First-principles data

compound & symmetry & method & bulk modulus [GPa] & experiment \\
\hline
Ca$_{7}$Si$_{16}$O$_{39}$ & R3 & r2SCAN meta-GGA & 69 & - \\
WC-type chromium monocarbide & - & r2SCAN meta-GGA & 362 & - \\
Be$_{2}$MoC$_{2}$ & P6$_{3}$/mmc & r2SCAN meta-GGA & 277 & - \\
ZnSc$_{2}$B$_{6}$ & P6/mmm & r2SCAN meta-GGA & 188 & - \\
RbMoF4 & P21/c & r2SCAN meta-GGA & 30 & - \\
Mo$_{2}$VCa$_{2}$Rb$_{3}$O$_{12}$ & C2/c & r2SCAN meta-GGA & 44 & - \\
PbK$_{3}$RbGe$_{3}$ & P$\bar{4}$3n & r2SCAN meta-GGA & 14 & - \\
MgCd3 & Pm-3m & r2SCAN meta-GGA & 53 & MgCd3 (P63/mmc): bulk modulus 40.1 GPa (Voigt average from measured stiffnesses) \\
Au$_{5}$Na$_{3}$S$_{4}$ & R$\bar{3}$m & r2SCAN meta-GGA & 28 & - \\
Os$_{4}$TbB$_{4}$ & P4$_{2}$/n & r2SCAN+rVV10 & 281 & - \\
CaHgTi2O6 & Pmc21 & r2SCAN meta-GGA & 138 & - \\
Be$_{4}$CoB & R3m & r2SCAN meta-GGA & 192 & - \\